Computed values

Calculations on SrY2F8 (C2) with HSE yield a heat of formation of -4.22 eV/atom. With SG4, we obtain for the (010) surface plane of Ag$_{2}$AsSe$_{3}$ (#44) (film thickness 12.0 Å) a density of states N(E) averaged over approximately E$_{F}$ ± 0.2 eV of 0.425 states/eV per atom. With r²SCAN, we obtain for AlAg$_{2}$Te$_{3}$ (#9) an a-axis lattice constant of 7.696 Å, a lattice parameter b of 13.46 Å, a lattice parameter c of 7.554 Å, a calculated density of 5.607 g/cm3, a mean NN distance of 2.661 Å and a lattice angle β of the conventional cell of 108.8 degrees. With N12, we obtain for Sn$_\text{Mo}$ in MoZrHfN$_{3}$ (#186) (1/8 substitution) a density of states N(E) averaged over approximately E$_{F}$ ± 0.4 eV of 0.474 states/eV per atom. Calculations on neutral F$_\text{i}$ in BeRbCl$_{3}$ (#36) (supercell size: 30 atoms) with CAM-B3LYP (remark: doubtful) yield a calculated width of the largest electronic gap close to E$_{F}$ of 5.373 eV. Calculations on neutral Cu$_\text{i}$ in Mn$_{2}$GeI$_{6}$ (#162) (supercell size: 27 atoms) with r2SCAN+rVV10 (remark: not the ground state) yield a maximum atomic displacement in the host lattice of 0.373 Å. Calculations on the (010) surface plane of In$_{2}$Pd (#70) (film thickness 7.4 Å) with r2SCAN+SOC yield a density of states N(E) averaged over approximately E$_{F}$ ± 0.2 eV of 0.419 states/eV per atom. Calculations on the (101) surface plane of Zn$_{4}$AgSr$_{5}$ (#123) (film thickness 7.5 Å) with HSE yield a workfunction of 3.00 eV.